Calculated properties

With DFT-PBE, we obtain for a Bi2 Mg1 Ti1 Zr2(100) slab [Immm, orthorhombic] (d_slab = 4.2 Å) a mean nearest-neighbor separation of 2.962 Å, a height difference between the highest and lowest nuclei in the film of 2.872 Å and a shortest interatomic distance d_min of 2.921 Å. With DFT-PBE, we obtain for a B2 YAu(110) slab (d_slab = 10.2 Å) a mean nearest-neighbor separation of 2.999 Å, a height difference between the highest and lowest nuclei in the film of 7.675 Å and a shortest interatomic distance d_min of 2.975 Å. Calculations on a Cd1 Hg2 Te3(010) slab [Imm2, orthorhombic] (d_slab = 13.8 Å) with DFT-PBEsol yield a mean nearest-neighbor separation of 2.780 Å, a height difference between the highest and lowest nuclei in the film of 11.95 Å and a shortest interatomic distance d_min of 2.766 Å. Calculations on a Ni3 Pd1 Si4(010) slab [P21/m, monoclinic] (d_slab = 6.8 Å) with DFT-PBE yield a mean nearest-neighbor separation of 2.267 Å, a height difference between the highest and lowest nuclei in the film of 5.181 Å and a shortest interatomic distance d_min of 2.203 Å. With DFT-PBE, we obtain for an Au1 Li1 Sn1(10-10) slab [P63/mmc, hexagonal] (d_slab = 4.1 Å) a mean nearest-neighbor separation of 2.795 Å, a height difference between the highest and lowest nuclei in the film of 2.883 Å and a shortest interatomic distance d_min of 2.656 Å. With DFT-PBE, we obtain for a Hf1 O4 W1(100) slab [Pmn21, orthorhombic] (d_slab = 4.6 Å) a mean nearest-neighbor separation of 1.962 Å, a height difference between the highest and lowest nuclei in the film of 3.056 Å and a shortest interatomic distance d_min of 1.879 Å. Calculations on the (11-20) surface of CaGeSi [R3m] (5.9 Å film) with DFT-PBE yield a mean nearest-neighbor separation of 2.635 Å, a height difference between the highest and lowest nuclei in the film of 4.472 Å and a shortest interatomic distance d_min of 2.450 Å. Calculations on an Ag1 Cu2 Sn1(11-20) slab [P-6m2, hexagonal] (d_slab = 8.1 Å) with DFT-r2SCAN yield a mean nearest-neighbor separation of 2.529 Å, a height difference between the highest and lowest nuclei in the film of 7.438 Å and a shortest interatomic distance d_min of 2.399 Å. Calculations on an Ag1 Al6(11-20) slab [R-3, rhombohedral] (d_slab = 11.3 Å) with DFT-PBEsol yield a mean nearest-neighbor separation of 2.765 Å, a height difference between the highest and lowest nuclei in the film of 10.53 Å and a shortest interatomic distance d_min of 2.731 Å. Calculations on a freestanding sheet of Hf4 S4 Se1 Te3 with DFT-PBEsol yield a mean nearest-neighbor separation of 2.618 Å, a vertical height h between the lowest and highest atoms of 3.253 Å, a cell parameter a of 7.413 Å, an average distance from Se to its 3 nearest neighbors of 2.658 Å and an average distance from Te to its 3 nearest neighbors of 2.880 Å. Calculations on a C1 Ge3(11-20) slab [P63mc, hexagonal] (d_slab = 3.7 Å) with DFT-PBE yield a mean nearest-neighbor separation of 2.029 Å, a height difference between the highest and lowest nuclei in the film of 2.983 Å and a shortest interatomic distance d_min of 1.878 Å. Calculations on a Ge1 O4 Si1(010) slab [P21/c, monoclinic] (d_slab = 10.9 Å) with DFT-PBE yield a mean nearest-neighbor separation of 1.780 Å, a height difference between the highest and lowest nuclei in the film of 10.63 Å and a shortest interatomic distance d_min of 1.714 Å. Calculations on a Co1 Fe3 Ni1 Pd1(010) slab [Amm2, orthorhombic] (d_slab = 7.1 Å) with DFT (LDA) yield a mean nearest-neighbor separation of 2.410 Å, a height difference between the highest and lowest nuclei in the film of 5.607 Å and a shortest interatomic distance d_min of 2.350 Å. Calculations on a Na1 Pd2 Sc1(110) slab [P4/mmm, tetragonal] (d_slab = 9.1 Å) with DFT-PBE yield a mean nearest-neighbor separation of 2.792 Å, a height difference between the highest and lowest nuclei in the film of 7.398 Å and a shortest interatomic distance d_min of 2.643 Å. Calculations on a Se1 Te1 Zn2(11-20) slab [P3m1, trigonal] (d_slab = 8.2 Å) with DFT (LDA) yield a mean nearest-neighbor separation of 2.421 Å, a height difference between the highest and lowest nuclei in the film of 6.872 Å and a shortest interatomic distance d_min of 2.348 Å. Calculations on a freestanding sheet of α-GeSe [Pnma, orthorhombic] (2 monolayers) with rev-vdW-DF2 yield a mean nearest-neighbor separation of 2.554 Å, a vertical height h between the lowest and highest atoms of 8.122 Å and an average layer spacing d_avg of 5.547 Å. With DFT-PBEsol, we obtain for a C1 Ge2 Si3(11-20) slab [P3m1, trigonal] (d_slab = 5.5 Å) a mean nearest-neighbor separation of 2.156 Å, a height difference between the highest and lowest nuclei in the film of 4.745 Å and a shortest interatomic distance d_min of 1.824 Å. With DFT-PBEsol, we obtain for a Bi1 Fe1 O3(11-20) slab [R3c, rhombohedral] (d_slab = 10.9 Å) (remark: not the ground state; doubtful: the cells may differ in a second way, such as a distortion that only some of them made, so their differences needn't come from the stated change) a mean nearest-neighbor separation of 1.974 Å. Calculations on an Al4 As3 Ga1 Sb2(11-20) slab [R3m, rhombohedral] (d_slab = 6.2 Å) with DFT-r2SCAN yield a mean nearest-neighbor separation of 2.488 Å, a height difference between the highest and lowest nuclei in the film of 4.942 Å and a shortest interatomic distance d_min of 2.420 Å. With PBE+D3(BJ), we obtain for a freestanding sheet of As1 Br1 Ta1 [R3m, rhombohedral] (1 layer thick) a mean nearest-neighbor separation of 2.610 Å, a vertical height h between the lowest and highest atoms of 3.458 Å and a cell parameter a of 3.454 Å. Calculations on the (010) surface of HfTa2C3 [Immm] (6.7 Å film) with DFT-PBEsol yield a mean nearest-neighbor separation of 2.176 Å, a height difference between the highest and lowest nuclei in the film of 4.607 Å and a shortest interatomic distance d_min of 2.081 Å. With rev-vdW-DF2, we obtain for a freestanding sheet of Ge1 S1 Se1 Sn1 [P21/m, monoclinic] (1 layer thick) a mean nearest-neighbor separation of 2.549 Å, a vertical height h between the lowest and highest atoms of 8.183 Å, a cell parameter a of 3.985 Å and a unit-cell parameter b of 4.304 Å. With DFT-PBE, we obtain for the (001) surface of RuTe2 [Pa-3] (12.9 Å film) a mean nearest-neighbor separation of 2.611 Å, a height difference between the highest and lowest nuclei in the film of 11.28 Å and a shortest interatomic distance d_min of 2.535 Å. Calculations on an Al1 Cu1 Te2(110) slab [I-42d, tetragonal] (d_slab = 8.6 Å) with DFT-PBE yield a mean nearest-neighbor separation of 2.571 Å, a height difference between the highest and lowest nuclei in the film of 7.262 Å and a shortest interatomic distance d_min of 2.524 Å. Calculations on the (110) surface of CrCo [P4/mmm] (6.9 Å film) with DFT-PBEsol (remark: doubtful) yield a mean nearest-neighbor separation of 2.355 Å, a height difference between the highest and lowest nuclei in the film of 5.038 Å and a shortest interatomic distance d_min of 2.334 Å. With DFT-PBEsol, we obtain for an Os1 Se2(001) slab [Pa-3, cubic] (d_slab = 5.9 Å) a mean nearest-neighbor separation of 2.395 Å, a height difference between the highest and lowest nuclei in the film of 4.411 Å and a shortest interatomic distance d_min of 2.384 Å. Calculations on a La1 Y1(11-20) slab [P-6m2, hexagonal] (d_slab = 9.0 Å) with DFT-PBEsol yield a mean nearest-neighbor separation of 3.502 Å, a height difference between the highest and lowest nuclei in the film of 7.276 Å and a shortest interatomic distance d_min of 3.491 Å. With DFT-PBE, we obtain for the (001) surface of Al [Fm-3m] (4.0 Å film) a mean nearest-neighbor separation of 2.858 Å, a height difference between the highest and lowest nuclei in the film of 2.144 Å and a shortest interatomic distance d_min of 2.858 Å. With DFT-PBEsol, we obtain for a Fe1 Ru3(0001) slab [P63/mmc, hexagonal] (d_slab = 10.4 Å) (remark: doubtful) a mean nearest-neighbor separation of 2.500 Å, a height difference between the highest and lowest nuclei in the film of 8.214 Å and a shortest interatomic distance d_min of 2.457 Å. With DFT-PBE, we obtain for a fcc Fe(110) slab (d_slab = 9.9 Å) a mean nearest-neighbor separation of 2.459 Å, a height difference between the highest and lowest nuclei in the film of 9.187 Å and a shortest interatomic distance d_min of 2.457 Å. Calculations on the (10-10) surface of Sn3SeTe2 [P-3m1] (15.1 Å film) with DFT-PBEsol yield a mean nearest-neighbor separation of 2.943 Å, a height difference between the highest and lowest nuclei in the film of 14.00 Å and a shortest interatomic distance d_min of 2.790 Å. With DFT-r2SCAN, we obtain for a gamma-P3N5(100) slab [Imm2, orthorhombic] (d_slab = 5.2 Å) a mean nearest-neighbor separation of 1.537 Å, a height difference between the highest and lowest nuclei in the film of 5.838 Å and a shortest interatomic distance d_min of 1.339 Å.